strained Si(100) (ε = +2%) with AsH3 adsorbed at a Si–Ge surface dimer by Serenity (CCSD(T)-in-PBE projector embedding) → Eb (intact molecule) 0.810 eV, barrier height for hydrogen transfer 0.570 eV, BE of the dissociated adsorbate 2.69 eV, energetic stabilisation on dissociation of the adsorbate 1.87 eV
strained Si(100) (ε = −2%) with NH3 adsorbed at a Si–Ge surface dimer by CCSD(T) embedded in MP2 → Eb (intact molecule) 1.31 eV, barrier height for hydrogen transfer 0.877 eV, BE of the dissociated adsorbate 2.33 eV, energetic stabilisation on dissociation of the adsorbate 1.02 eV
CH3SeH/Ge(100) (Ge–Ge dimer site, strain ε = −2%) by Serenity (CCSD(T)-in-PBE projector embedding) → Eb (intact molecule) 0.959 eV, barrier height for hydrogen transfer 0.163 eV, BE of the dissociated adsorbate 2.80 eV, energetic stabilisation on dissociation of the adsorbate 1.84 eV